{"formula": "Fe₆SiGe₂", "sg": "P-62m, No. 189", "case": "(10-10) surface plane, 5.6 Å thick film", "xc": "PBEsol", "total magnetic moment per atom [Bohr magnetons per atom]": 1.44}
{"formula": "Mn₂Te₃", "sg": "P6₃/mcm, No. 193", "xc": "HSE06", "total magnetic moment per atom [Bohr magnetons per atom]": 1.54}
{"formula": "MnCu3Fe2Ge6", "sg": "C2/m", "xc": "PBEsol", "total magnetic moment per atom [Bohr magnetons per atom]": 0.25}
{"formula": "Fe4PdNi5", "sg": "Pmmm", "case": "(110) surface, 6.1 Å film", "xc": "HSE06", "total magnetic moment per atom [Bohr magnetons per atom]": 1.69}
{"formula": "CoNiCu3Al5", "sg": "P4mm", "case": "(110) surface, 6.2 Å film", "xc": "HSE06", "total magnetic moment per atom [Bohr magnetons per atom]": 0.12}
{"formula": "MnFe₅Sn₂", "sg": "Amm2, No. 38", "xc": "PBEsol", "total magnetic moment per atom [Bohr magnetons per atom]": 1.61}
{"formula": "Mg₄CuO₅", "sg": "I4/mmm, No. 139", "case": "(110) surface plane, 4.2 Å thick film", "xc": "HSE06", "total magnetic moment per atom [Bohr magnetons per atom]": 0.10}
{"formula": "Co4Ni", "sg": "Immm", "case": "(010) surface, 7.0 Å film", "xc": "HSE06", "remark": "doubtful: the cells may be in different spin or electronic states, so their differences needn't come from the stated change", "total magnetic moment per atom [Bohr magnetons per atom]": 1.75}
{"formula": "PbMn₂Cl₆", "sg": "P-31m, No. 162", "case": "(11-20) surface plane, 9.7 Å thick film", "xc": "LDA", "total magnetic moment per atom [Bohr magnetons per atom]": 1.11}
{"formula": "UCuGa", "sg": "P6₃/mmc, No. 194", "case": "(10-10) surface plane, 7.9 Å thick film", "xc": "PBEsol+SOC", "total magnetic moment per atom [Bohr magnetons per atom]": 0.69}
{"formula": "In₂V₂O₇", "sg": "C2/m, No. 12", "case": "(110) surface plane, 5.1 Å thick film", "xc": "HSE06", "total magnetic moment per atom [Bohr magnetons per atom]": 0.14}
{"formula": "Ru₃Co₄Cu", "sg": "Cm, No. 8", "xc": "HSE06", "total magnetic moment per atom [Bohr magnetons per atom]": 1.19}